DFT results

trigonal Hg6SeTe5 in #164 was studied in GGA-PBEsol, where its density ρ equals 10.07 g/cm^3, its average nearest-neighbor distance ⟨d_NN⟩ equals 2.960 angstrom, its cell parameter a equals 4.210 angstrom, its c-axis length equals 20.63 angstrom and its mean distance between the mercury site and the 6 closest atoms equals 2.978 angstrom. A sheet of WSTe (+0.5% biaxial strain in its plane) was studied in Stillinger-Weber (force field), where its lowest zone-center optical phonon frequency (negative if imaginary) equals 140.6 cm-1. Within r²SCAN, monoclinic YGaAl2N4 in #12 (-1% [100] uniaxial strain) is found to have an average volume per atom of 10.2 Å3/atom. Within LDA, monoclinic magnesium metasilicate in #12 is found to have a bulk modulus B of 152 GPa. In experiments on MgSiO3 (akimotoite), the bulk modulus is 212 GPa (adiabatic).